Computed values

When CdAg₄ (space group No. 71) is calculated with DFT-r2SCAN, the heat of formation is -0.03 eV per atom.

When GaScSr (space group No. 129) is calculated with PET-OMAD-S (machine-learned potential), the heat of formation is -0.39 eV per atom.